DFT results

EAM (force field) run on Ni3Co [R-3m], +1.6% biaxial strain in the (0001) plane finished: strain-induced change in total energy = 4.916 meV/atom, direction-averaged in-plane stress σ_ip (positive for tension) = 4.224 GPa
r²SCAN run on scheelite WCaO4, -1% uniaxial strain along [001] finished: strain-induced change in total energy = 0.473 meV/atom, uniaxial stress σ (positive in tension) = -1.175 GPa
PET-OMat-S+D3(BJ) (machine-learned potential) run on 1T-HfS2 [P-3m1], +1.2% shear strain between [1-100] and [11-20] finished: strain-induced change in total energy = 0.526 meV/atom, σ_shear = 0.654 GPa
r²SCAN run on Y2ScInN4 [P4/mmm], +3% biaxial strain in the (001) plane finished: strain-induced change in total energy = 24.57 meV/atom, direction-averaged in-plane stress σ_ip (positive for tension) = 9.024 GPa
GGA-PBEsol run on ordered ZnS0.5Te0.5 [P3m1], -1.5% uniaxial strain along [0001] finished: strain-induced change in total energy = 2.008 meV/atom, uniaxial stress σ (positive in tension) = -1.547 GPa
MACE-MPA-0 (machine-learned potential) run on K2ScSbTe3S [Pm], -2.4% uniaxial strain along [001] finished: strain-induced change in total energy = 2.389 meV/atom, uniaxial stress σ (positive in tension) = -0.967 GPa
PET-MAD-S 1.6 (machine-learned potential) run on Cu3Au-type Ir3Nb, +1% uniaxial strain along [110] finished: strain-induced change in total energy = 2.306 meV/atom, uniaxial stress σ (positive in tension) = 4.837 GPa
DFT-LDA run on NbAs [I4_1md], +2% biaxial strain in the (110) plane, other dimensions held finished: strain-induced change in total energy = 17.90 meV/atom, direction-averaged in-plane stress σ_ip (positive for tension) = 8.133 GPa
DFT-LDA run on ZrO2 [P4_2/nmc], +1% uniaxial strain along [001] finished: strain-induced change in total energy = 0.894 meV/atom, uniaxial stress σ (positive in tension) = 3.279 GPa
r²SCAN+SOC run on BiLi2NaBr6 [R-3], +1.5% biaxial strain in the (0001) plane finished: strain-induced change in total energy = 1.578 meV/atom, direction-averaged in-plane stress σ_ip (positive for tension) = 0.561 GPa
r²SCAN run on BiSb3O8 [C2], +3% biaxial strain in the (001) plane, other dimensions held finished: strain-induced change in total energy = 19.87 meV/atom, direction-averaged in-plane stress σ_ip (positive for tension) = 7.582 GPa
PET-OMat-S (machine-learned potential) run on CaSr2O3 [P-3m1], -1% biaxial strain in the (0001) plane finished: strain-induced change in total energy = 1.935 meV/atom, direction-averaged in-plane stress σ_ip (positive for tension) = -1.913 GPa
CHGNet 0.3.0 (machine-learned potential) run on MoB3 [R-3m], +0.8% biaxial strain in the (0001) plane finished: strain-induced change in total energy = 1.108 meV/atom, direction-averaged in-plane stress σ_ip (positive for tension) = 2.623 GPa
PET-OMAD-S (machine-learned potential) run on ZnTi2Ge3 [Amm2], +2% biaxial strain in the (100) plane, other dimensions held finished: strain-induced change in total energy = 9.014 meV/atom, direction-averaged in-plane stress σ_ip (positive for tension) = 4.526 GPa
PET-OMAD-S (machine-learned potential) run on CuAg2SiTe4 [I-42m], +1% uniaxial strain along [001] finished: strain-induced change in total energy = 0.296 meV/atom, uniaxial stress σ (positive in tension) = 0.334 GPa
MS-B86bl run on Zn2HgCdSe4 [P-42m], +3% shear strain between [110] and [001] finished: strain-induced change in total energy = 1.470 meV/atom, σ_shear = 0.827 GPa
PET-OMat-S+D3(BJ) (machine-learned potential) run on hexagonal delafossite CuScO2, -2% uniaxial strain along [0001] finished: strain-induced change in total energy = 5.064 meV/atom, uniaxial stress σ (positive in tension) = -6.377 GPa
GGA-PBEsol run on InY5N6 [P2/m], +0.8% biaxial strain in the (010) plane finished: strain-induced change in total energy = 1.989 meV/atom, direction-averaged in-plane stress σ_ip (positive for tension) = 2.805 GPa
CHGNet 0.3.0 (machine-learned potential) run on RbO2Cl [Cmcm], +1.8% shear strain between [001] and [100] finished: strain-induced change in total energy = 0.177 meV/atom, σ_shear = 0.142 GPa
r²SCAN run on MgCO3 [P321], -2% uniaxial strain along [0001] finished: strain-induced change in total energy = 2.114 meV/atom, uniaxial stress σ (positive in tension) = -3.228 GPa
BEEF-vdW run on Cs2BaCd2Se4 [C2/m], +3.6% uniaxial strain along [100] finished: strain-induced change in total energy = 4.813 meV/atom, uniaxial stress σ (positive in tension) = 1.123 GPa
BEEF-vdW run on RbKCaH4 [I4mm], +3.6% shear strain between [001] and [100] finished: strain-induced change in total energy = 1.034 meV/atom, σ_shear = 0.433 GPa
r²SCAN run on Mg2CaSb2 [P-3m1], +0.5% uniaxial strain along [11-20] finished: strain-induced change in total energy = 0.156 meV/atom, uniaxial stress σ (positive in tension) = 0.366 GPa
SevenNet-0 (machine-learned potential) run on NiVBaP2 [I-4m2], +0.8% biaxial strain in the (110) plane finished: strain-induced change in total energy = 1.088 meV/atom, direction-averaged in-plane stress σ_ip (positive for tension) = 1.105 GPa
DFT-LDA run on ordered Ga0.5Al0.5P [R-3m], +2% biaxial strain in the (0001) plane finished: strain-induced change in total energy = 8.978 meV/atom, direction-averaged in-plane stress σ_ip (positive for tension) = 3.479 GPa
DFT-LDA run on wurtzite AlSb [P6_3mc], -2.25% biaxial strain in the (0001) plane, other dimensions held finished: strain-induced change in total energy = 13.34 meV/atom, direction-averaged in-plane stress σ_ip (positive for tension) = -3.466 GPa
GGA-PBEsol run on Ba2SeH2 [I4/mmm], -1% biaxial strain in the (100) plane finished: strain-induced change in total energy = 1.229 meV/atom, direction-averaged in-plane stress σ_ip (positive for tension) = -0.859 GPa
EAM (force field) run on α-Zr [P6_3/mmc], +3% shear strain between [11-20] and [0001] finished: strain-induced change in total energy = 3.145 meV/atom, σ_shear = 1.423 GPa
PET-OMAD-S (machine-learned potential) run on ZnBeSTe [R3m], +0.8% uniaxial strain along [0001] finished: strain-induced change in total energy = 0.485 meV/atom, uniaxial stress σ (positive in tension) = 0.926 GPa
r²SCAN+rVV10+SOC run on Zn3Mg2S4Te [R3m], +0.75% biaxial strain in the (0001) plane finished: strain-induced change in total energy = 0.955 meV/atom, direction-averaged in-plane stress σ_ip (positive for tension) = 0.898 GPa
SCAN run on ordered BeS0.5Se0.5 [P-4m2], +2% biaxial strain in the (100) plane, other dimensions held finished: strain-induced change in total energy = 7.772 meV/atom, direction-averaged in-plane stress σ_ip (positive for tension) = 4.143 GPa
HISS run on TiMo7 [P4/mmm], -1% biaxial strain in the (001) plane finished: strain-induced change in total energy = 5.818 meV/atom, direction-averaged in-plane stress σ_ip (positive for tension) = -6.051 GPa